Calculated properties

formula; case; method; remark; passivation reaction energy (negative if exothermic) exchanging atoms with Si and α-Ga (Fermi level at mid-gap of Al0.25Ga0.75N) [eV]
Ga DB (3 N back-bonds) with Si on the Ga site, Si3N4 on polar Al0.25Ga0.75N, near-interface; within Al0.25Ga0.75N at 0.6 Å from interface 1, formed by Si3N4 and the metal-polar (0001) surface of Al0.25Ga0.75N; HSE06; "one site in one model; the defect moves or rebonds away from this site; a hybrid's energy for a metal is a doubtful reference; not checked against measurements"; -0.51